Calculations on the band of the Si-N stretch of NH2 bonded to Si (one mode per cell) at the reacting site before the step N-Hf(NH2)(NMe2)2* + NH3 → N-Hf(NH2)2(NMe2)* + HNMe2 (earlier: Hf(NMe2)4 binds at N-H and loses NMe2 as HNMe2, then NH3 replaces the grafted group's NMe2 with NH2, releasing HNMe2) on (0001)-oriented β-Si3N4 with 6.0 NH2 and 6.0 NH surface species per nm² (slab model with a cell area of 1.5 nm²) with rev-vdW-DF2 yield an average interatomic distance in the bonds that stretch of 1.723 Å.
Calculations on the band of the symmetric Hf-O stretch of O bonded to two Hf (mixed with the Hf-N stretch of N bonded to two C and Hf; Hf-O stretch of OH bonded to two Hf; one mode per cell) at the reacting site after the step Hf-O-H* + Hf(NMe2)4 → Hf-O-Hf(NMe2)3* + HNMe2 (earlier: HfCl4 binds at O-H and loses Cl as HCl, then H2O replaces the grafted group's Cl with OH, releasing HCl (three times)) on α-cristobalite SiO2(101) with 4.9 single silanols per nm² (1.6 nm² cell) with rev-vdW-DF2 (remark: the product may have lower forms) yield an average interatomic distance in the bonds that stretch of 1.993 Å.
Calculations on the band of the Si-Cl stretch of Cl bonded to Si (mixed with the motion of the slab's own bonds; one mode per cell) at the reacting site before the step Cl* + H* → HCl(g) (at an adatom and the nearest rest atom (Si-Cl and Ge-H)) on otherwise clean Si(111)-2×2 with adatoms (slab model with a cell area of 1.5 nm²) with PBEsol yield an average interatomic distance in the bonds that stretch of 2.078 Å.